{"formula": "In2Ag2MgSr", "sg": "P-3m1", "case": "biaxially strained by +1% in the (0001) plane", "xc": "HSE06", "calculated band gap [eV]": 0.00}
{"formula": "LaPtGaN", "sg": "P4/nmm", "xc": "SCAN", "calculated band gap [eV]": 0.00}